Computed values

- TiSn2 in Fddd, no. 70: phonons alone in PBEsol, at 300 K electron mean free path at 300 K 3.5 nm
- La3AsS2 in Immm: phonons alone in PBEsol, at 300 K electron mean free path at 300 K 9.6 nm
- Nb3Cu in P4/nmm: phonons alone in r2SCAN, at 300 K electron mean free path at 300 K 3.9 nm, phonon-limited electrical resistivity at 300 K 25.19 μΩ·cm
- W2C in Pbcn: the Boltzmann equation for a metal (on r2SCAN's electron-phonon coupling, with PBEsol's spin-orbit correction) electron mean free path at 300 K 3.2 nm, phonon-limited electrical resistivity at 300 K 45.86 μΩ·cm, electrical resistivity of a square nanowire 8 nm wide at 300 K (r2SCAN, with any SOC correction) 51.1 μΩ·cm, electron transport relaxation time τtr at 300 K (Drude model, r2SCAN, incl. any SOC correction) 5.7 fs, r2SCAN electrical resistivity anisotropy ratio (max/min, including any SOC correction) 1.57, phonon-limited resistivity at 300 K along the most conductive direction (r2SCAN, with any spin-orbit correction) 39.21 μΩ·cm; vs lab value: resistivity 76 μΩ cm (orthorhombic)
- Zr2Nb2C3 in C2/m, no. 12: phonons alone in r2SCAN, at 300 K electron mean free path at 300 K 9.4 nm, phonon-limited electrical resistivity at 300 K 20.34 μΩ·cm
- KYCu2P2 in P-3m1, no. 164: phonons alone in PBEsol, at 300 K electron mean free path at 300 K 10.7 nm
- Sc3Ru3BP2 in P-62m, no. 189: phonons alone in r2SCAN, at 300 K electron mean free path at 300 K 9.9 nm, ρph(300 K) from r2SCAN with any SOC correction 37.03 μΩ·cm
- Ca2CuAl2 in Immm, no. 71: phonons alone in r2SCAN, at 300 K electron mean free path at 300 K 10.2 nm, phonon-limited electrical resistivity at 300 K 19.43 μΩ·cm
- LaTaSi3 in P6_3/mmc, no. 194: the Boltzmann equation for a metal (on r2SCAN's electron-phonon coupling, with PBEsol's spin-orbit correction) electron mean free path at 300 K 5.4 nm, phonon-limited electrical resistivity at 300 K 52.71 μΩ·cm, electrical resistivity of a square nanowire 8 nm wide at 300 K (r2SCAN, with any SOC correction) 62.1 μΩ·cm, electron transport relaxation time τtr at 300 K (Drude model, r2SCAN, incl. any SOC correction) 10.2 fs, r2SCAN electrical resistivity anisotropy ratio (max/min, including any SOC correction) 1.59, phonon-limited resistivity at 300 K along the most conductive direction (r2SCAN, with any spin-orbit correction) 39.73 μΩ·cm
- Ni2TiAl in Fm-3m: phonons alone in PBEsol, at 300 K electron mean free path at 300 K 2.5 nm
- Sc2SbO in Pmmn: the Boltzmann equation for a metal (on r2SCAN's electron-phonon coupling, with PBEsol's spin-orbit correction) electron mean free path at 300 K 5.2 nm, phonon-limited electrical resistivity at 300 K 38.97 μΩ·cm, electrical resistivity of a square nanowire 8 nm wide at 300 K (r2SCAN, with any SOC correction) 37.6 μΩ·cm, electron transport relaxation time τtr at 300 K (Drude model, r2SCAN, incl. any SOC correction) 11.1 fs, r2SCAN electrical resistivity anisotropy ratio (max/min, including any SOC correction) 20.64, phonon-limited resistivity at 300 K along the most conductive direction (r2SCAN, with any spin-orbit correction) 25.12 μΩ·cm
- CaIrSn2 in Cmcm, no. 63: the Boltzmann equation for a metal (on r2SCAN's electron-phonon coupling, with PBEsol's spin-orbit correction) electron mean free path at 300 K 8.4 nm, ρph(300 K) from r2SCAN with any SOC correction 27.24 μΩ·cm, electrical resistivity of a square nanowire 8 nm wide at 300 K (r2SCAN, with any SOC correction) 32.6 μΩ·cm, electron transport relaxation time τtr at 300 K (Drude model, r2SCAN, incl. any SOC correction) 13.0 fs, r2SCAN electrical resistivity anisotropy ratio (max/min, including any SOC correction) 2.29, phonon-limited resistivity at 300 K along the most conductive direction (r2SCAN, with any spin-orbit correction) 18.50 μΩ·cm
- LiCu2Si in Fm-3m, no. 225: phonons alone in PBEsol, at 300 K electron mean free path at 300 K 18.7 nm
- SrCa2Zn2 in Cmmm: phonons alone in PBEsol, at 300 K electron mean free path at 300 K 7.2 nm
- Nb2Se2S in P2_1/m, no. 11: phonons alone in PBEsol, at 300 K electron mean free path at 300 K 1.6 nm
- Zr6C5 in C2/m, no. 12: phonons alone in r2SCAN, at 300 K electron mean free path at 300 K 11.2 nm, ρph(300 K) from r2SCAN with any SOC correction 20.39 μΩ·cm
- Zr2Si in I4/mcm: phonons alone in r2SCAN, at 300 K electron mean free path at 300 K 9.9 nm, phonon-limited electrical resistivity at 300 K 20.45 μΩ·cm; vs lab value: resistivity 49.4 μΩ cm (tetragonal)
- LaNiBN in P4/nmm: phonons alone in PBEsol, at 300 K electron mean free path at 300 K 5.8 nm
- ScHf3Si4 in Pm: the Boltzmann equation for a metal (on r2SCAN's electron-phonon coupling, with PBEsol's spin-orbit correction) electron mean free path at 300 K 7.2 nm, phonon-limited electrical resistivity at 300 K 35.37 μΩ·cm, electrical resistivity of a square nanowire 8 nm wide at 300 K (r2SCAN, with any SOC correction) 58.9 μΩ·cm, electron transport relaxation time τtr at 300 K (Drude model, r2SCAN, incl. any SOC correction) 15.3 fs, r2SCAN electrical resistivity anisotropy ratio (max/min, including any SOC correction) 1.50, phonon-limited resistivity at 300 K along the most conductive direction (r2SCAN, with any spin-orbit correction) 30.67 μΩ·cm
- TlY5Te4 in I4/m, no. 87: phonons alone in PBEsol, at 300 K electron mean free path at 300 K 6.5 nm
- HoPtSi in Pnma, no. 62: phonons alone in PBEsol, at 300 K electron mean free path at 300 K 5.7 nm
- ZrNbC2 in R-3m: phonons alone in r2SCAN, at 300 K electron mean free path at 300 K 5.1 nm, phonon-limited electrical resistivity at 300 K 22.47 μΩ·cm; vs lab value: Zr0.5Nb0.5C (alloy, Fm-3m): resistivity 68 μΩ cm (before irradiation)
- Mo2C in P-31m, no. 162: phonons alone in PBEsol, at 300 K electron mean free path at 300 K 2.6 nm
- Y2MgAg3 in P-3m1, no. 164: phonons alone in PBEsol, at 300 K electron mean free path at 300 K 2.74 nm